[HISS] a stack of Al-doped HfO2/SiO2 on Si(001), interface 3, the second interface of SiO2 with HfO2 (remark: one small model of the interface; the same calculation in HSE06 missed its lab check): VB offset (positive when the VBM of a-SiO2 lies above that of a-HfO2) = -0.58 eV, CBO, CBM of a-HfO2 minus CBM of a-SiO2 = -1.60 eV
[TASK] a stack of nitrided SiO2 on 4H-SiC(11-20), interface 2 (remark: one small model of the interface; the same calculation in HSE06 missed its lab check): valence band offset (VBM of 4H-SiC less that of amorphous SiO2) = 2.42 eV, conduction band offset (CBM of amorphous SiO2 less that of 4H-SiC) = 3.12 eV
[HSE06 on r2SCAN+rVV10 geometries] polar α-In2Se3-type monolayer Ga2Se3 covered with a monolayer of SnSe2, 1×1 on 1×1 cells, the polar layer strained to fit, the polar layer's dipole away from SnSe2, which lies on its sixfold side (remark: not checked against measurements): valence band maximum of SnSe2 relative to that of the polar layer = 0.199 eV, E_v of SnSe2 (vacuum level below the polar layer set to zero) = -5.237 eV, conduction band offset of SnSe2 relative to the polar layer = -0.112 eV, lowest conduction-band energy of SnSe2 referred to the vacuum on the polar-layer side of the heterostructure = -3.754 eV
[HISS] a stack of amorphous Al2O3 on amorphous InGaZn4O7, interface 2 (remark: one small model of the interface; the same calculation in HSE06 missed its lab check): VB offset (positive when the VBM of a-InGaZn4O7 lies above that of a-Al2O3) = 0.20 eV, CBO, CBM of a-Al2O3 minus CBM of a-InGaZn4O7 = 2.91 eV